Calculated properties

Formula & Symmetry & Case & Theory & Calculated band gap [eV] & observed \\
\hline
rutile magnesium difluoride & - & +1% biaxial strain in the (001) plane, other dimensions held & GW (G0W0@PBE) & 11.24 & unstrained MgF2 (P42/mnm): band gap = 12.0 eV \\
SnSiS2Se2 & C2 & +4.5% biaxial strain in the (001) plane, other dimensions held & HSE06@PBE & 2.68 & - \\